Calculated properties

crystal	case	method	remark	result
isolated neutral Ca–Te diatomic system	lowest state found, E(AB) − E(A) − E(B)	scalar-relativistic PBE0	not checked against measurements	interaction potential at an internuclear distance of 0.6 Å 1034.4 eV; interaction potential at an internuclear distance of 0.7 Å 614.5 eV; interaction potential at an internuclear distance of 0.8 Å 390.0 eV; interaction potential at an internuclear distance of 0.9 Å 259.2 eV; interaction potential at an internuclear distance of 1 Å 177.2 eV; interaction potential at an internuclear distance of 1.1 Å 122.1 eV
the gas-phase reaction Bi(OH) → Bi + OH	-	ωB97M-V//PBE0-D3(BJ)	not checked against measurements	BDE_298 264.4 kJ/mol; Gibbs energy change on reaction at 298 K and 1 bar 235 kJ/mol; Gibbs energy change on reaction at 500 K and 1 bar 214 kJ/mol; Gibbs energy change on reaction at 700 K and 1 bar 194 kJ/mol
hydroxylated monoclinic HfO2(-111), with 2.3 terminal OH and 2.3 bridging OH per nm²	surface Hf atom (bonded to 6 O, and to O of the adsorbate; 1.8 Å below the adsorbate-free surface's top heavy atom; one of 2 alike) beside reacted HCOOH (split into CHO2 (on Hf) and H (on O)), coverage 0.76 per nm²	PBEsol ΔSCF on r2SCAN+rVV10 geometries	its lab check passed, but had no case like this; other products may be lower; less sure for a transition metal in a compound	binding energy offset of the hafnium 4f7/2 photoemission peak from the substrate's own peak 0.15 eV
InGaZnO4 quenched into the amorphous state at 270 K ps⁻¹	O atom (bonded to 2 In and 1 Ga; 3.45 Å from the defect) at interstitial H (charge +1; as a hydroxyl; nearest metals Zn at 2.6 Å, In at 2.6 Å, In at 2.7 Å, Ga at 3.4 Å and Ga at 3.4 Å)	r2SCAN meta-GGA	such values missed their lab check; a learned potential made the glass	¹⁷O QCC (C_Q) 6.19 MHz; asymmetry ηQ of the quadrupole coupling tensor 0.29
gaseous Ti(MeCp)F2	name: difluoro(methylcyclopentadienyl)titanium	ωB97M-V//ωB97X-D3(BJ)	not checked against measurements; a ground state's spin is unsure	AEA 0.58 eV
dimerized Si(100)-(2×1) surface saturated with one H atom per dimer atom	reaction Ge2H6 → GeH2(GeH3)* + H* (opening one of the surface's Si-Si bonds), 1.18 nm² slab cell, gas phase at 10 Pa	transition-state theory on optB88-vdW//r2SCAN+rVV10	r2SCAN+rVV10 missed its lab check on sticking probabilities	Arrhenius activation energy of the surface reaction starting from the adsorbed state at 250 °C 2.08 eV; log10 of the rate constant from the adsorbed state in s⁻¹ at 250 °C -7.2; log10 of the back-reaction rate constant in s⁻¹ at 250 °C -9.0; log10 of the reactive sticking probability at 250 °C -19.7
an extra Bi atom in amorphous SiO2	charge +3, Fermi level at mid-gap, mean over cells' lowest sites	r2SCAN meta-GGA	not checked against measurements; a learned potential made the glass	dissolution energy relative to bulk Bi 6.88 eV; solution energy relative to a free Bi atom 4.60 eV
polar orthorhombic (Pca21) Hf0.5Zr0.5O2 with Ga on 12.5% of the cation sites and Nb on 12.5% of the cation sites	stress-free, one quasi-random Hf12Zr12Ga4Nb4O64 cell	DFT-LDA	not checked against measurements	average high-frequency dielectric constant ε∞ 5.50
OSG (SiCOH) with two methyl groups per three Si atoms (modeled as Si27C18O45H54)	reaction Si-O + H2 → Si-H + H-O of one molecule with one Si-O bond, for one representative 1.64 Å Si–O bond, attacked Si coordinated by 3 O and 1 C, leaving O by 2 Si, Si–O–Si angle 138°	PBE0-D3(BJ) on r2SCAN+rVV10 geometries	the same calculation in r2SCAN+rVV10 missed its lab check on reaction energies; the glass is a bond-switching model	product-state energy with the free molecule plus empty glass as the zero of energy (negative = more stable) 1.08 eV
cubic dysprosium oxide	silicon on the oxygen site (SiO)	G₀W₀@r2SCAN + r2SCAN relaxation energies	the host's gap may be too narrow; not converged with the cell's size; not checked against measurements; 4f levels left out	E(0/2-) - E_VBM 5.04 eV
amorphous InGaZnO_x (In/Ga/Zn molar ratio 2/3/1)	In atom (bonded to 5 O and 1 H; to 6 O without the defect; 1.97 Å from the defect) at an O vacancy holding two H (charge +2; as one H on metal and a hydroxyl; the missing O was bonded to 1 In and 2 Ga; nearest metals Ga at 2.0 Å, In at 2.0 Å, Ga at 2.5 Å, Zn at 3.5 Å and Ga at 3.5 Å)	LAK on r2SCAN geometries	such values missed their lab check, which had only other elements; a learned potential made the glass	¹¹⁵In NQCC (C_Q) 207 MHz
bare Mo(110)	reaction Ru(EtCp)2 → C14H17Ru* + H* (by C-H scission; Ru(EtCp)2 = bis(ethylcyclopentadienyl)ruthenium) at a full inhibitor layer of bis(dimethylamino)dimethylsilane (bound by SiMe2(NMe2)2 → SiC6H17N2* + ½ H2; 2.0 per nm²), less one molecule per cell,, 1.54 nm² cell	rev-vdW-DF2//r2SCAN+rVV10	not checked against measurements; an unconfirmed saddle; the inhibitors move aside, over an unknown barrier	transition-state level, with the zero of energy at the separated reactants -1.97 eV; change in transition-state energy due to the inhibitor (inhibited − uninhibited, most favorable site on each) 0.73 eV